Calculated properties

r2SCAN+rVV10 gives Cr substituting for B in cubic BAs in F-43m (1 in 27) a net spin magnetic moment per cell of 3 μ_B and a maximum site-projected spin moment of 2.803 μ_B.
SOGGA predicts that Mg3WRh4 in I4/mmm, No. 139 has an electronic DOS in a window of about ±0.2 eV centered on the Fermi energy of 0.307 states/eV per atom.
GGA-PBEsol gives the (110) Au4Ag3 surface in Immm, No. 71 (11.7 Å thin film) an electronic DOS in a window of about ±0.2 eV centered on the Fermi energy of 0.291 states/eV per atom.
r²SCAN gives the point defect Cs_Rb in Rb2TeO2F4 in I4/m, No. 87 (1 of 8 replaced) a theoretical max. energy gap near E_F of 4.075 eV and a theoretical ε(lowest unoccupied) − ε(highest occupied) of 4.075 eV.
DFT-LDA predicts that the point defect Zn_Cu (site 2 of 2) in CaMg6Cu6 in C2/m, No. 12 (1 of 12 replaced) has an electronic DOS in a window of about ±0.4 eV centered on the Fermi energy of 0.408 states/eV per atom.
r2SCAN+SOC predicts that BaZrIr in P4/nmm, No. 129 has a V/N of 28.2 Å³ per atom.
mBEEF gives the (11-20) LaYSeS surface in R3m, No. 160 (8.0 Å thin film) (remark: doubtful: it includes the strain energy of another functional's geometry) a surface energy γ of 0.92 J m⁻².
PET-OMat-S (machine-learned potential) predicts that LaYZn4Ga4 in Cmmm, No. 65 has a S-wave velocity of the polycrystalline material of 2.282 km/s and a Debye temperature from elastic constants of 282.4 K.
r²SCAN predicts that the (110) Ca2NiCuSn4 surface in Amm2, No. 38 (7.8 Å thin film) has a surface energy γ of 0.82 J m⁻².
GGA-PBEsol predicts that the (110) Fe5Al4Si surface in P4/mmm, No. 123 (8.0 Å thin film) has an average nearest-neighbor distance of 2.423 angstrom, a slab thickness between the outermost nuclei of 6.499 angstrom and a shortest interatomic distance of 2.326 angstrom.
GGA-PBEsol predicts that Ti4C2SbP in P-6m2, No. 187 has a minimum optical phonon frequency ω_min at the Γ point (imaginary modes negative) of 94.71 cm⁻¹.
HSE gives the point defect V_Se^× (3-fold site) in a sheet of Bi2SSe2 (calculated in a cell of 35 atoms) (remark: doubtful) a conduction band minimum below the vacuum level of 5.04 eV.
HSE gives the (001) surface of IrBi2 in C2/m (11.7 Å film) a work function φ of 3.95 eV.
GGA-PBEsol predicts that the point defect V_Si^× in stishovite (silicon(IV) oxide) in P4_2/mnm, No. 136 (calculated in a cell of 24 atoms) (remark: doubtful: the moment doesn't fit the electron count, so bands are partly filled on this k-mesh) has a net spin magnetic moment per cell of 3.071 μ_B and a maximum site-projected spin moment of 0.453 μ_B.
B1WC gives Lu4Te3O4 in C2/m, No. 12 (remark: doubtful: the k-mesh, or the interpolation on it, may be too coarse) a photon energy at which the absorption coefficient reaches 10 μm⁻¹ of 1.384 eV, a reflectance at 589 nm of 39.96 %, a refractive index at a wavelength of 589 nm of 1.288 and an optical constant k at λ = 589 nm of 1.829.
HSE gives the (100) surface of BaZnOS (barium zinc oxysulfide) in Pca2_1, No. 29 (6.2 Å thin film) a conduction band minimum below the vacuum level of 1.50 eV.